According to RPBE, D8₈ Mn₅Si₃(0001) surface (remark: on (0001), next to Mn) has a RPBE dissociative adsorption energy of NH₃ (adjacent fragments) of -0.33 eV.